First-principles data

| Formula | Space group | Functional | Result |
|---|---|---|---|
| cubic perovskite KTaO$_3$ | - | r2SCAN with spin-orbit coupling | split-off energy of the valence edge in r2SCAN 0.018 eV; spin splitting at the valence edge in r2SCAN 0.000 meV; Rashba coefficient of the valence edge in r2SCAN 0.00 eV Å; split-off energy of the conduction edge in r2SCAN 0.435 eV; spin splitting at the conduction edge in r2SCAN 0.000 meV |
| CuBe2GaTe4 | I-4 | r2SCAN with spin-orbit coupling | split-off energy of the valence edge in r2SCAN 0.654 eV; spin splitting at the valence edge in r2SCAN 0.000 meV; spin splitting at the conduction edge in r2SCAN 0.000 meV; Rashba coefficient of the conduction edge in r2SCAN 0.15 eV Å; share of the conduction edge's spins on one axis in r2SCAN 50 % |
| ZrIrSb (zirconium iridium antimonide) | F$\bar{4}$3m | r2SCAN with spin-orbit coupling | split-off energy of the valence edge in r2SCAN 0.642 eV; spin splitting at the valence edge in r2SCAN 1 meV; spin splitting at the conduction edge in r2SCAN 0.000 meV; Rashba coefficient of the conduction edge in r2SCAN 0.03 eV Å; valley splitting of the valence edge in r2SCAN 0.000 meV |